crystal & space group & system & functional & surface energy [J/m²] \\
\hline
trigonal V$_2$SnO$_6$(11$\bar{2}$0) surface & P$\bar{3}$1m, #162 & 4.9 Å thin film & PBEsol & 0.6 \\
tetragonal Sc$_6$C$_2$Bi$_3$(101) surface & I4/mmm, #139 & 4.3 Å thin film & PET-OMat-S (machine-learned potential) & 0.8 \\
Sc5Au4In & P4/mmm & (110) surface, 9.5 Å film & r2SCAN & 1.2 \\
hexagonal ScPtNiGa(11$\bar{2}$0) surface & P$\bar{6}$m2, #187 & 4.1 Å thin film & MACE-MPA-0 (machine-learned potential) & 1.4 \\